Calculated properties

CH3C(C)CH* dissociation into CH3CC* and CH* on Ru(10-11)
functional: optB88-vdW//rev-vdW-DF2
remark: the same calculation in rev-vdW-DF2 missed its lab check
activation barrier from the adsorbed reactant: 0.64 eV